Simulation summary

SF6 on the bare cobalt (0001) surface (coverage 1.19 per nm², intact) was studied in r2SCAN+rVV10 (remark: at best metastable, as a reacted form is lower in r2SCAN+rVV10), where its minimum nonbonded F(ads)···Co(surf) distance equals 3.12 Å and its largest change in S-F bond length on adsorption equals 0.006 Å.